Calculated properties

freestanding (011)-oriented monoclinic ZrO2 (P21/c) thin film with a thickness of 7 cation layers, clean slab | r²SCAN+rVV10 (remark: not checked against measurements) | mean bond length of O bound to 2 cations (at the face with the higher vacuum level): 2.00 Å | mean Bader charge of O bound to 2 cations (at the face with the higher vacuum level): -1.25 e | mean bond length of O bound to 3 cations (at the face with the higher vacuum level): 2.21 Å | mean Bader charge of O bound to 3 cations (at the face with the higher vacuum level): -1.33 e
free-standing (111) slab of polar orthorhombic (Pca21) Hf0.5Zr0.5O2 with 4 cation layers, c-axis polarization, plane-by-plane Hf/Zr alternation, 1×2 surface supercell, 1 extra O²⁻ on the positive surface and as many missing from the negative surface per 91 Å² | r²SCAN+rVV10 (remark: not checked against measurements) | mean bond length of O bound to 2 cations (at the polarization's positive face): 2.01 Å | mean Bader charge of O bound to 2 cations (at the polarization's positive face): -1.27 e | mean bond length of O bound to 3 cations (at the polarization's positive face): 2.15 Å | mean Bader charge of O bound to 3 cations (at the polarization's positive face): -1.33 e | mean bond length of O bound to 4 cations (at the polarization's positive face): 2.21 Å | mean Bader charge of O bound to 4 cations (at the polarization's positive face): -1.35 e
free-standing (001) slab of polar orthorhombic (Pca21) HfO2 with 6 cation layers, spontaneous polarization along c, positive termination takes up 1 NH2⁻ and negative termination 1 H⁺, both per 26 Å² | r²SCAN+rVV10 (remark: not checked against measurements) | mean bond length of O bound to 2 cations (at the polarization's negative face): 2.00 Å | mean Bader charge of O bound to 2 cations (at the polarization's negative face): -1.25 e | mean bond length of O bound to 3 cations (at the polarization's negative face): 2.16 Å | mean Bader charge of O bound to 3 cations (at the polarization's negative face): -1.35 e | mean bond length of OH bound to 2 cations (at the polarization's negative face): 2.16 Å | mean Bader charge of OH bound to 2 cations (at the polarization's negative face): -0.68 e